{"compound": "ScNi5Al7", "space_group": "Imm2, no. 44", "method": "r2SCAN", "real part of the dielectric function at 633 nm": -0.87, "imaginary part of the dielectric function at 633 nm": 16}
{"compound": "CaTaB4", "space_group": "P6/mmm, no. 191", "method": "r2SCAN", "real part of the dielectric function at 633 nm": 4.2, "imaginary part of the dielectric function at 633 nm": 19}
{"compound": "SrPt6P2", "space_group": "Pa-3, no. 205", "method": "r2SCAN", "real part of the dielectric function at 633 nm": -1.4, "imaginary part of the dielectric function at 633 nm": 19}
{"compound": "Y2MgCoC", "space_group": "P4/mmm, no. 123", "method": "r2SCAN", "real part of the dielectric function at 633 nm": -2.0, "imaginary part of the dielectric function at 633 nm": 17}
{"compound": "Ti3V2Mo3", "space_group": "Immm, no. 71", "method": "r2SCAN", "real part of the dielectric function at 633 nm": -1.7, "imaginary part of the dielectric function at 633 nm": 27}
{"compound": "La8Sb3Te4S", "space_group": "R-3m, no. 166", "method": "r²SCAN+rVV10", "real part of the dielectric function at 633 nm": 6.5, "imaginary part of the dielectric function at 633 nm": 4.1}
{"compound": "RhCuZn2", "space_group": "Fm-3m", "method": "r2SCAN", "real part of the dielectric function at 633 nm": -8.5, "imaginary part of the dielectric function at 633 nm": 13}
{"compound": "ScAuGa2", "space_group": "Cmcm, no. 63", "method": "r2SCAN", "real part of the dielectric function at 633 nm": 4.5, "imaginary part of the dielectric function at 633 nm": 27}
{"compound": "Pt12Ga3Si", "space_group": "P4/mmm, no. 123", "method": "r2SCAN", "real part of the dielectric function at 633 nm": 20, "imaginary part of the dielectric function at 633 nm": 46}
{"compound": "yttrium monotelluride", "space_group": "P-6m2, no. 187", "method": "r²SCAN+rVV10", "real part of the dielectric function at 633 nm": 7.8, "imaginary part of the dielectric function at 633 nm": 7.8}
{"compound": "BaCa2Ga2", "space_group": "I4/mmm, no. 139", "method": "r2SCAN", "real part of the dielectric function at 633 nm": -6.7, "imaginary part of the dielectric function at 633 nm": 15}
{"compound": "CdBi2", "space_group": "C2/m, no. 12", "method": "r²SCAN+rVV10", "real part of the dielectric function at 633 nm": -24, "imaginary part of the dielectric function at 633 nm": 24}
{"compound": "ScPd4Au3", "space_group": "I4/mmm", "method": "r2SCAN", "real part of the dielectric function at 633 nm": -4.0, "imaginary part of the dielectric function at 633 nm": 25}
{"compound": "CaPdSb", "space_group": "P-6m2, no. 187", "method": "r2SCAN", "real part of the dielectric function at 633 nm": 12, "imaginary part of the dielectric function at 633 nm": 3.4}
{"compound": "filled β-Mn-type Mo3Pt2N", "method": "r2SCAN", "real part of the dielectric function at 633 nm": 2.1, "imaginary part of the dielectric function at 633 nm": 40}
{"compound": "Y3NiIr2In3", "space_group": "P-62m, no. 189", "method": "r2SCAN", "real part of the dielectric function at 633 nm": -0.74, "imaginary part of the dielectric function at 633 nm": 18}
{"compound": "Ca3Pd4Ge4", "space_group": "Immm", "method": "r2SCAN", "real part of the dielectric function at 633 nm": -7.4, "imaginary part of the dielectric function at 633 nm": 9.7}
{"compound": "La6Ru2IrAu", "space_group": "R3, no. 146", "method": "r2SCAN", "real part of the dielectric function at 633 nm": 1.9, "imaginary part of the dielectric function at 633 nm": 20}
{"compound": "Sc5FeCu4", "space_group": "P4/mmm", "method": "r2SCAN", "real part of the dielectric function at 633 nm": -1.9, "imaginary part of the dielectric function at 633 nm": 7.9}
{"compound": "Nb2WMo6", "space_group": "C2/m, no. 12", "method": "r2SCAN", "real part of the dielectric function at 633 nm": -2.0, "imaginary part of the dielectric function at 633 nm": 29}
{"compound": "MgZr3", "space_group": "I4/mmm, no. 139", "method": "r2SCAN", "real part of the dielectric function at 633 nm": -3.7, "imaginary part of the dielectric function at 633 nm": 21}
{"compound": "Pd12Cu3Sn", "space_group": "P4/mmm, no. 123", "method": "r2SCAN", "real part of the dielectric function at 633 nm": -12, "imaginary part of the dielectric function at 633 nm": 18}
{"compound": "Ba2Sc2Sb2As", "space_group": "I4/mmm, no. 139", "method": "r²SCAN+rVV10", "real part of the dielectric function at 633 nm": 9.6, "imaginary part of the dielectric function at 633 nm": 10}
{"compound": "Ta2RuB2", "space_group": "P4/mbm, no. 127", "method": "r2SCAN", "real part of the dielectric function at 633 nm": 3.0, "imaginary part of the dielectric function at 633 nm": 21}
{"compound": "Zr2Pt9Au", "space_group": "P4/mmm, no. 123", "method": "r2SCAN", "real part of the dielectric function at 633 nm": 5.2, "imaginary part of the dielectric function at 633 nm": 39}
{"compound": "HfNb2C3", "space_group": "P-3m1, no. 164", "method": "r2SCAN", "real part of the dielectric function at 633 nm": -0.58, "imaginary part of the dielectric function at 633 nm": 8.6}
{"compound": "La2NiAu2", "space_group": "C2/m, no. 12", "method": "r2SCAN", "real part of the dielectric function at 633 nm": -4.0, "imaginary part of the dielectric function at 633 nm": 17}
{"compound": "BaNi3Si2", "space_group": "P63/mmc, no. 194", "method": "r2SCAN", "real part of the dielectric function at 633 nm": -2.2, "imaginary part of the dielectric function at 633 nm": 10}
{"compound": "AlB2-type yttrium diboride", "method": "r2SCAN", "real part of the dielectric function at 633 nm": 4.5, "imaginary part of the dielectric function at 633 nm": 8.3}
{"compound": "Ba4CaMg5", "space_group": "P4/mmm, no. 123", "method": "r2SCAN", "real part of the dielectric function at 633 nm": -2.6, "imaginary part of the dielectric function at 633 nm": 13}
{"compound": "Ba2AmOsO6", "space_group": "Fm-3m, no. 225", "method": "r2SCAN", "real part of the dielectric function at 633 nm": 2.8, "imaginary part of the dielectric function at 633 nm": 1.6}
{"compound": "La2Pd4GaSn", "space_group": "P-3m1, no. 164", "method": "r2SCAN", "real part of the dielectric function at 633 nm": -3.0, "imaginary part of the dielectric function at 633 nm": 8.0}